DFT (PBEsol) run on SnSiO₄ [No. 4], Cl-on-O substitution (Cl_O) (site 3 of 8), 1 in every 16 substituted finished: substitution energy = 3.81 eV
DFT-LDA run on Ta₃Mo₂C₅ [No. 12], Nb-on-Ta substitution (Nb_Ta) (site 1 of 2), 1 in every 9 substituted (remark: doubtful: it includes the strain energy of another functional's geometry) finished: substitution energy = 0.10 eV
DFT (PBE) run on GaSb (gallium antimonide) [No. 156], Mg-on-Ga substitution (Mg_Ga), 1 in every 18 substituted (remark: doubtful: it includes the strain energy of another functional's geometry) finished: substitution energy = 0.12 eV
DFT (r2SCAN) run on Ta₂SiGe [No. 44], Bi-on-Si substitution (Bi_Si), 1 in every 8 substituted finished: substitution energy = 2.71 eV
PET-OMat-S (machine-learned potential) run on GaAlNP [No. 156], Fe-on-Ga substitution (Fe_Ga), 1 in every 9 substituted finished: substitution energy = 1.45 eV
TPSS run on 2H-MoSe2 [P63/mmc], Bi substituting for Mo, 1 in 8 (remark: doubtful: it includes the strain energy of another functional's geometry) finished: substitution energy = 5.02 eV
DFT (PBE) run on BaSrTi2O6 [P4mm], V substituting for Ti (6-fold site), 1 in 6 finished: substitution energy = 2.42 eV
DFT (PBE) run on trigonal Se [P3221], Bi substituting for Se, 1 in 27 (remark: doubtful: it includes the strain energy of another functional's geometry) finished: substitution energy = -0.24 eV
DFT (PBE) run on R-phase BFO, Mn-on-Fe substitution (Mn_Fe), 1 in every 6 substituted (remark: doubtful: it includes the strain energy of another functional's geometry) finished: substitution energy = -0.94 eV
DFT (PBEsol) run on LiAgIn2Te4 [I-4], Cd substituting for Li, 1 in 4 finished: substitution energy = 1.67 eV
MACE-MPA-0 (machine-learned potential) run on Mg₂Zn₃O₅ [No. 160], Cl-on-O substitution (Cl_O) (site 2 of 5), 1 in every 15 substituted finished: substitution energy = 2.08 eV
DFT (PBEsol) run on 4H-ZnS [P63mc], Ga substituting for Zn (site 1 of 2), 1 in 16 finished: substitution energy = 1.62 eV
DFT (PBEsol) run on rock-salt tin antimonide, Mg-on-Sn substitution (Mg_Sn), 1 in every 16 substituted finished: substitution energy = -0.19 eV
revPBE run on TaW2N3 [R32], Bi substituting for Ta, under +2% of biaxial strain in the (0001) plane, 1 in 4 (remark: doubtful: it includes the strain energy of another functional's geometry) finished: substitution energy = 6.45 eV
PET-OMAD-S (machine-learned potential) run on Sc₃InN₄ [No. 12], Al-on-In substitution (Al_In), 1 in every 6 substituted finished: substitution energy = -2.54 eV
DFT (PBE) run on Rh₃IrO₈ [No. 12], In-on-Rh substitution (In_Rh) (site 1 of 2), 1 in every 6 substituted (remark: doubtful) finished: substitution energy = -0.77 eV
DFT (PBEsol) run on GeC (germanium carbide) [No. 8], Al-on-Ge substitution (Al_Ge) (site 5 of 5), 1 in every 15 substituted (remark: doubtful: it relaxed to a cell whose proportions differ from the given one's by over 8%) finished: substitution energy = 0.28 eV
PET-OMat-S (machine-learned potential) run on Ti4AlGeC2 [P-6m2], Cd substituting for Al, under -1.2% of biaxial strain in the (0001) plane (on the ordered crystal's own axes), 1 in 4 finished: substitution energy = 0.91 eV
DFT (PBE) run on Ge₆S₂SeTe₃ [No. 1], P-on-S substitution (P_S) (site 1 of 2), 1 in every 4 substituted (remark: doubtful: it includes the strain energy of another functional's geometry) finished: substitution energy = 0.81 eV
DFT (PBEsol) run on Ge₃Si [No. 156], In-on-Ge substitution (In_Ge) (site 5 of 6), 1 in every 24 substituted finished: substitution energy = 0.76 eV
DFT (PBEsol) run on Ti4S4TeSe3, Cl substituting for Se in a sheet, 1 in 9 finished: substitution energy = -0.87 eV
DFT (PBEsol) run on Te₅Se [No. 5], Bi-on-Se substitution (Bi_Se), 1 in every 6 substituted (remark: doubtful) finished: substitution energy = -0.09 eV
DFT (PBEsol) run on YSc₂N₃ [No. 47], Mg-on-Y substitution (Mg_Y), 1 in every 4 substituted finished: substitution energy = 2.95 eV
r²SCAN+rVV10 run on Li₃Al₂ [No. 166], Cd-on-Al substitution (Cd_Al), biaxial ε∥ = +1% in (0001) ({111} in cubic indices), 1/14 substitution (remark: doubtful: it includes the strain energy of another functional's geometry) finished: substitution energy = -0.09 eV